{"formula": "second transition state in the aqueous cleavage of the Ge-O bond of Ge(OH)3-OSiH3 (a cluster model of SiGe's oxide) by water", "case": "6 further explicit waters, in pure water, associative path; at this point: H transfer", "xc": "ωB97M-V/SMD//B3LYP-D4", "Ge-O Wiberg bond order (bond to the leaving group)": 0.56, "intrinsic atomic orbital charge on the central Ge [e]": 1.73, "intrinsic atomic orbital charge on the leaving O [e]": -0.99}
{"formula": "intermediate in the aqueous cleavage of the Ge-O bond of GeH3-OH by water", "case": "3 further explicit waters, in pure water, associative path; at this point: adduct", "xc": "ωB97M-V/SMD//B3LYP-D4", "Ge-O Wiberg bond order (bond to the leaving group)": 0.52, "intrinsic atomic orbital charge on the central Ge [e]": 0.80, "intrinsic atomic orbital charge on the leaving O [e]": -0.72}
{"formula": "reaction intermediate for cleavage of the Ge–O bond in Ge(SiH3)3-OH (SiGe cluster model) by HCl in aqueous solution", "case": "3 further explicit waters, etchant at 1 mol/L, its parts already together, associative path; at this point: adduct", "xc": "ωB97M-V/SMD//B3LYP-D4", "Ge-O Wiberg bond order (bond to the leaving group)": 0.16, "intrinsic atomic orbital charge on the central Ge [e]": 0.14, "intrinsic atomic orbital charge on the leaving O [e]": -0.77, "Ge-Cl Wiberg bond order (new bond)": 0.61}
{"formula": "intermediate in the aqueous cleavage of the Ge-O bond of Ge(GeH3)(OH)2-OGeH3 (a cluster model of germanium's native oxide) by water", "case": "3 further explicit waters, in pure water, associative path; at this point: adduct", "xc": "ωB97M-V/SMD//B3LYP-D4", "Ge-O Wiberg bond order (bond to the leaving group)": 0.21, "intrinsic atomic orbital charge on the central Ge [e]": 1.32, "intrinsic atomic orbital charge on the leaving O [e]": -0.83}